Simulation summary

We ran B2GP-PLYP-D3(BJ)//ωB97X-D3(BJ) on the gas-phase dissociative electron attachment e⁻ + nPrNH2 → C2H5 + CH2NH2⁻ (parent molecule: propylamine) (remark: not checked against measurements) and found that its thermochemical threshold E$_{th}$(0 K) is 3.94 eV.

When the SnBr$_3$⁻ + H dissociation channel of electron attachment to an isolated SnHBr$_3$ molecule is calculated with ωB97M-V//ωB97X-D3(BJ) (remark: not checked against measurements), the thermochemical threshold E$_{th}$(0 K) is -1.19 eV.

We ran CCSD(T)//ωB97X-D3(BJ) on the ScCl₂ + F⁺ + 2e⁻ channel in the electron ionization of gas-phase ScFCl₂ (remark: not checked against measurements) and found that its thermochemical threshold E$_{th}$(0 K) is 24.40 eV.

When dissociative electron attachment to gas-phase C$_2$H$_5$ yielding H⁻ and C$_2$H$_4$ (parent molecule: ethyl radical) is calculated with PBE0-D3(BJ)//ωB97X-D3(BJ) (remark: not checked against measurements), the thermochemical threshold E$_{th}$(0 K) is 1.08 eV.